First-principles data

Task: estimate the LC-ωPBE result for a Ge dangling bond bonded to two O atoms and one Ge atom near the interface between GeO₂ and Ge(001) in model 2 (1.1 Å into the amorphous GeO2 from interface 1, total charge 0, reaction: Ge• + HCl → Ge-Cl + H) (remark: one path at one site in one model; the released atom ends up bonded, not free; may include a change elsewhere in the stack; the start is hardly a minimum; not checked against measurements).
Answer: energy of the reaction-path starting point relative to the neutral dangling bond and HCl at infinite separation 0.68 eV